Computed values

Within PET-OMAD-S (machine-learned potential), a Pd$_\text{Au}$ center in trigonal La$_3$Au$_2$Ag$_3$ intermetallic (P31m, trigonal) (1-in-6 replacement) is found to have a ΔE$_{sub}$ of -0.13 eV.

Within DFT (LDA), an As$_\text{Se}$ center (site 4 of 4) in rhombohedral ordered Cd$_{0.375}$Zn$_{0.625}$Se$_{0.5}$Te$_{0.5}$ (R3m, rhombohedral) (1-in-12 replacement) (remark: doubtful: it includes the strain energy of another functional's geometry) is found to have a ΔE$_{sub}$ of 1.43 eV.

A Bi$_\text{As}$ center (site 2 of 2) in rhombohedral As$_2$B$_5$P$_2$Sb (R3m, rhombohedral) (1-in-6 replacement) was studied in DFT-PBEsol, where its ΔE$_{sub}$ equals 2.26 eV.

Within DFT-HSE06, an As$_\text{Te}$ center (site 1 of 2) in trigonal NbSe$_6$Te$_2$W$_3$ (P3m1, trigonal) (1-in-6 replacement) (remark: doubtful: it includes the strain energy of another functional's geometry) is found to have a ΔE$_{sub}$ of 0.79 eV.

A Zn$_\text{Ga}$ center (site 3 of 3) in monoclinic YCu$_6$Ga$_6$ intermetallic (C2/m, monoclinic) (1-in-12 replacement) was studied in SG4 (remark: doubtful: it includes the strain energy of another functional's geometry), where its ΔE$_{sub}$ equals 0.23 eV.

Ge substituting for S (site 3 of 3) in HfS3 (P21/m) (1 in 24) was studied in r2SCAN+D3(BJ), where its ΔE$_{sub}$ equals 4.69 eV.

An Os$_\text{Ru}$ center in half-Heusler RuSbV (1-in-8 replacement) was studied in SCAN+rVV10, where its ΔE$_{sub}$ equals 0.38 eV.

A Zr$_\text{Hf}$ center (next to 9 Au and 1 Pd) in tetragonal Hf$_2$PdAu$_3$ intermetallic (P4mm, tetragonal) (1-in-8 replacement) was studied in DFT-HSE06, where its ΔE$_{sub}$ equals -0.02 eV.

A Co$_\text{Cu}$ center (next to 8 Cu and 4 Pt) in tetragonal Pt$_2$AuCu$_5$ intermetallic (I4/mmm, tetragonal) (1-in-20 replacement) was studied in r2SCAN+rVV10, where its ΔE$_{sub}$ equals 0.47 eV.

K substituting for Zr in c-Zr3N4 (I-43d) (1 in 12) was studied in DFT-HSE06 (remark: doubtful: it includes the strain energy of another functional's geometry), where its ΔE$_{sub}$ equals 7.79 eV.

Mo substituting for Zn (site 2 of 4) in 8H-ZnS (P63mc) (1 in 24) was studied in DFT-HSE06 (remark: doubtful: it includes the strain energy of another functional's geometry), where its ΔE$_{sub}$ equals 3.41 eV.

Within DFT-r2SCAN, a Bi-on-Ir substitution in calcium iridium oxide Ca5Ir3O12 (P-62m) (1 in 6) (remark: doubtful) is found to have a ΔE$_{sub}$ of -0.41 eV.

A Cd$_\text{Zn}$ center (site 2 of 3) in orthorhombic Sr$_2$AuZn$_4$Sn$_3$ intermetallic (C222, orthorhombic) (1-in-12 replacement) was studied in r2SCAN+rVV10, where its ΔE$_{sub}$ equals 0.09 eV.

Within DFT (LDA), a Ga$_\text{Zn}$ center in rhombohedral ordered Cd$_{0.25}$Hg$_{0.5}$Zn$_{0.25}$S (R3m, rhombohedral) (1-in-4 replacement) (remark: doubtful: it includes the strain energy of another functional's geometry) is found to have a ΔE$_{sub}$ of 0.77 eV.

A Zr$_\text{Al}$ center (site 1 of 2) in D022 niobium trialuminide (1-in-27 replacement) was studied in MACE-MPA-0 (machine-learned potential), where its ΔE$_{sub}$ equals 1.36 eV.

Pt substituting for Ag in Ti2Pd3Ag (P4mm) (1 in 4) was studied in rSCAN (remark: doubtful: it includes the strain energy of another functional's geometry), where its ΔE$_{sub}$ equals -1.54 eV.